SrGaP(101) in Pnma, no. 62 by r²SCAN -> workfunction 2.58 eV